OH-terminated α-cristobalite SiO2(101), 4.9 single SiOH/nm², reaction OH* + MeSO3H → O3SMe* + H2O (surface group's replacement), surface cell area 1.63 nm²; ωB97M-V//r2SCAN+rVV10 (remark: not checked against measurements); binding energy before reaction (negative if bound) -1.00 eV; reaction energy after desorption of the gaseous product, relative to the separated reactants -0.31 eV; reaction energy at the most stable site found, from separated reactants to separated products -0.36 eV; ΔE_rxn from the separated reactants to the adsorbed products, prior to desorption -0.83 eV; product desorption energy 0.52 eV
β-Si3N4(0001) with NH2 and NH coverages of 6.0 and 6.0 nm⁻², etch step (*N)ZrF3 + H2O(g) → *NH + ZrF3(OH)(g) (H2O breaking the last Zr-N back bond; once the site has reacted with 2 HF; Zr in place of the reacting Si atom; the site also has a dative bond to *NH2), 1.50 nm² supercell; r2SCAN+rVV10 (remark: not checked against measurements); binding energy of the reactant to the surface (negative if bound) -0.62 eV; relative energy of the separated products (separated reactants = 0) 0.86 eV; ΔE (separated reactants → adsorbed products) -1.01 eV; desorption energy of the gas-phase product 1.87 eV
Si(110) surface with each topmost Si atom bonded to one F atom, etch step (*Si)(*SiF)SiF2 + HF(g) → (*Si)SiF3 + *SiHF (HF breaking the Si-Si chain bond; once the site has reacted with 1 F2), 1.25 nm² supercell; RPBE//r2SCAN+rVV10 (remark: not checked against measurements); binding energy of the reactant to the surface (negative if bound) 0.03 eV; E_rxn (product minus isolated reactants) -0.26 eV
H-covered In0.5Ga0.5P(001)-2×2, reaction GaCH3(g) + H* → GaH(CH3)* (insertion in a surface bond) at a surface P atom, 1 H/dimer, cell area 1.28 nm²; HSE06-D3(BJ)//r2SCAN+rVV10 (remark: not checked against measurements; one random arrangement of the alloy); binding energy before reaction (negative if bound) -0.90 eV; energy change on going from the separated reactants to the product -1.66 eV
Si0.5Ge0.5(100)(2×1) with two F per dimer (one on each atom), etch step (*Ge)(*GeF)(*Si)SiF + HF(g) → (*Ge)(*GeF)SiF2 + *SiH (HF breaking the Si-Si back bond), attack on the 2.35 Å bond of Si, initial distances to F, Si, Ge and Ge of 1.59, 2.35, 2.39 and 2.47 Å respectively, 1.22 nm² slab cell; r2SCAN+rVV10 (remark: not checked against measurements; one random arrangement of the alloy); binding energy of the reactant to the surface (negative if bound) -0.60 eV; E_rxn (product minus isolated reactants) -0.93 eV
H-terminated Si(001)-(2×1) with a subsurface P neighbour (one atom, just below the reaction site), reaction Ge2H6(g) + H* → GeH3* + GeH4(g) (exchange with a surface group; the two bonds swap partners) at a surface Si atom, surface cell area 2.36 nm²; rev-vdW-DF2//r2SCAN+rVV10 (remark: not checked against measurements); binding energy before reaction (negative if bound) -0.33 eV; reaction energy after desorption of the gaseous product, relative to the separated reactants -0.15 eV; ΔE_rxn from the separated reactants to the adsorbed products, prior to desorption -0.37 eV; product desorption energy 0.21 eV
bare Ge(100), with buckled dimers (p(2×2)), reaction SiMe3(NMe2) → SiMe3* + NMe2* (dissociative adsorption), 1.28 nm² cell; rev-vdW-DF2//r2SCAN+rVV10 (remark: not checked against measurements); binding energy before reaction (negative if bound) -1.17 eV; energy change on going from the separated reactants to the product -1.08 eV
hydroxylated TiO2 (anatase) (001), 4.7 terminal OH/nm^2, reaction (O)2TiCl2* + H2O → (O)2TiCl(OH)* + HCl (co-reactant's ligand exchange; following O-H* + TiCl4 → O-TiCl3* + HCl and then O-H* + O-TiCl3* → (O)2TiCl2* + HCl; the grafted Ti is bonded to two O of the surface), surface cell area 1.28 nm²; ωB97M-V//r2SCAN+rVV10 (remark: not checked against measurements); binding energy before reaction (negative if bound) -0.63 eV; reaction energy after desorption of the gaseous product, relative to the separated reactants 0.18 eV; ΔE_rxn from the separated reactants to the adsorbed products, prior to desorption -0.09 eV; product desorption energy 0.27 eV
H-covered 4H-SiC(000-1) with one adatom bound to each topmost C, etch step (*Si)3CH + HF(g) → (*Si)2CH2 + *SiF (HF breaking the C-Si back bond), 0.98 nm² supercell; HSE06-D3(BJ)//r2SCAN+rVV10 with a CCSD(T) cluster correction (remark: not checked against measurements; on the hexagonally stacked one of this polytype's two terraces); binding energy of the reactant to the surface (negative if bound) -0.15 eV
H-terminated AlN(0001) apart from the reaction site, reaction H2(g) + C2H5* → H* + C2H6(g) (exchange with a surface group; the molecule's H atom bonds to the surface group's C atom, and the rest of the molecule stays on the surface) at a surface Al atom, fractional H surface coverage 0.75, Al-H at a neighbouring site, slab supercell with 1.00 nm² surface area per side; RPBE//r2SCAN+rVV10 (remark: not checked against measurements); binding energy before reaction (negative if bound) -0.10 eV; reaction energy after desorption of the gaseous product, relative to the separated reactants -0.54 eV; ΔE_rxn from the separated reactants to the adsorbed products, prior to desorption -0.08 eV; product desorption energy -0.46 eV
clean GaAs (111)B substrate with the (2×2) surface structure, reaction H2(g) → H* + H* (dissociative adsorption) at two atoms of one trimer (bare As and bare As), surface cell area 1.66 nm²; r2SCAN+rVV10 (remark: not checked against measurements); binding energy before reaction (negative if bound) -0.05 eV; energy change on going from the separated reactants to the product 0.17 eV
clean Si0.75Ge0.25(001)-(2×1), reaction GeH4(g) → GeH3* + H* (dissociative adsorption) at the two atoms of one dimer (bare Si and bare Si), surface cell area 2.41 nm²; HSE06-D3(BJ)//r2SCAN+rVV10 (remark: not checked against measurements; one random arrangement of the alloy); binding energy before reaction (negative if bound) -0.69 eV; energy change on going from the separated reactants to the product -2.40 eV